Calculated properties

Sr$_3$Y$_2$Si$_3$ [Pc] | DFT-r2SCAN | theoretical density 3.57 g/cm^3 | energy above the lowest-energy combination of other phases 33 meV per atom | E$_{coh}$ 4.05 eV per atom | total DOS at the Fermi energy 0.30 per eV per atom
MoC [Amm2] | DFT-r2SCAN | theoretical density 8.67 g/cm^3 | energy above the lowest-energy combination of other phases 20 meV per atom | E$_{coh}$ 6.76 eV per atom | total DOS at the Fermi energy 0.21 per eV per atom [expt.: MoC (phase not stated): density 8.5 g/cm³ (pycnometry)]